amorphous InGaZnO4, O atom (neighbours Ga at 1.81 Å (which has 3 O), Zn at 1.95 Å (4 O), In at 2.05 Å (5 O); 3.09 Å from the defect) at an O vacancy (charge +1; the missing O was bonded to 1 In, 2 Ga and 1 Zn; nearest metals Ga at 1.8 Å, Zn at 2.1 Å, In at 2.3 Å, Ga at 2.3 Å and Ga at 3.4 Å) / r²SCAN (remark: not checked against measurements; a learned potential made the glass; it may ionize in a larger cell; this form is never the stable one in HSE06) / one-third of the trace of the ¹⁷O hyperfine tensor -55.6 MHz / principal ¹⁷O hyperfine coupling constant of smallest magnitude -47.4 MHz / principal ¹⁷O hyperfine coupling constant of intermediate magnitude -47.7 MHz / largest-magnitude ¹⁷O A-tensor principal component -71.5 MHz